First-principles data

Compound	Case	Functional	Shortest H bond length at the most stable site at the domain wall [angstrom]	net atomic charge of H from Bader analysis, most stable site at the DW [e]	min. H bond length (preferred domain) [angstrom]	net atomic charge of H from Bader analysis, preferred domain [e]
proton bonded to O at the 180° domain wall on (100) in polar orthorhombic (Pca2₁) Hf0.5Zr0.5O2	tetragonal distortion pattern retained, polar layers in registry, alternating cation planes along [001], q = +1, defect at fractional coordinates (0.25, 0.75, 0.25) of the nonpolar parent, 3-coordinate O site, 51 Å² of wall per defect	r2SCAN+rVV10	0.97	0.57	0.97	0.57
proton bonded to O at the 180° domain wall on (110) in polar orthorhombic (Pca2₁) HfO2	with the tetragonal pattern reversed and the polar layers in register, charge +1, defect at (0.25, 0.75, 0.25) of the non-polar parent's cell, 3-fold O site, one defect per 73 Å² of wall	r2SCAN+rVV10	0.98	0.59	0.97	0.57
proton bound to O at the 180° domain wall on (11-20) in R3c LiNbO3	Y wall, defect charge +1 e, site (0.625, 0.875, 0.25) of the paraelectric rhombohedral parent cell, A_wall = 82 Å² per defect	r2SCAN+rVV10	0.98	0.59	0.98	0.59